1. SrCu4P3 [P4/mmm]: r²SCAN average volume per atom 15.3 Å³ per atom